DFT-r2SCAN predicts that Zr2CO (space group P4mm) has a theoretical bandgap energy of 0.0 eV.

r²SCAN+D3(BJ)-ATM gives Ca2PdO4 (space group Cmmm) a theoretical bandgap energy of 1.4 eV.

DFT-HSE06 predicts that YCo2BGe (space group I4mm) has a theoretical bandgap energy of 0.0 eV.

DFT-r2SCAN predicts that CaAg2O4 (space group I41/a) has a theoretical bandgap energy of 1.3 eV.

DFT-PBEsol gives Ba4SrAu2S7O (space group Cm) ((100)-plane biaxial strain: +3%) a theoretical bandgap energy of 0.2 eV.

evGW0@r²SCAN predicts that zinc-blende ZnS (space group F-43m) has a theoretical bandgap energy of 3.8 eV. As measured, it has a band gap of 3.54 eV (β, 300 K).

DD-RSH-CAM predicts that YHfNbO6 (space group P-31c) has a theoretical bandgap energy of 6.5 eV.

DFT-HSE06 predicts that MnGaSi (space group I4/mmm) (-2% biaxial strain in the (001) plane) has a theoretical bandgap energy of 0.0 eV.

DFT-HSE06 predicts that orthorhombic CsPbBr3 (uniaxially strained by +1.6% along [001], zero transverse strain) has a theoretical bandgap energy of 3.8 eV.

rMGGAC gives 6H-SiC a theoretical bandgap energy of 2.7 eV. Measurements on it find a band gap of 3.05 eV (6H, approximate).

DFT (LDA) gives Nb3Ru6MnFe2 (space group Immm) a theoretical bandgap energy of 0.0 eV.

DFT-HSE06 predicts that Nb3Mo3Al2 (space group R32) has a theoretical bandgap energy of 0.0 eV.

PBEsol+SOC gives Ti3Mn2Fe (space group P4/mmm) ((001)-plane biaxial strain: +1.5%) a theoretical bandgap energy of 0.0 eV.

DFT (LDA) gives TiMoAl (space group P63/mmc) (at the lattice parameters of TiNbAl) a theoretical bandgap energy of 0.0 eV.

HSE03 gives IrCo2Al3 (space group P4/mmm) a theoretical bandgap energy of 0.0 eV.

DFT (LDA) predicts that ZrIrSi (space group Pnma) has a theoretical bandgap energy of 0.0 eV. As measured, ZrIrSi (Pnma) has a band gap of 0 eV (C37 (Co2Si type), a metal, no gap).